α-Al₂O₃ (R-3c), substitutional silicon on the aluminum site (SiAl), charge 0, spin 1/2, about C3 symmetry, nucleus: Al with 6 O at 1.92 Å, 2.81 Å from the atom with the most spin | DD-PBE0 on HSE06 geometries (remark: this charge is never the stable one) | quadrupole coupling eQVzz/h of ²⁷Al: 1.77 MHz | net spin on the atom (in its Voronoi cell): 0.000 electrons
AlN, nitrogen on the aluminum site (NAl), charge -2, spin 1, about Cs symmetry, nucleus: Al with 4 N at 1.86 to 1.92 Å, 2.89 Å from the atom with the most spin | r2SCAN on HSE06 geometries | quadrupole coupling eQVzz/h of ²⁷Al: 7.89 MHz | net spin on the atom (in its Voronoi cell): 0.033 electrons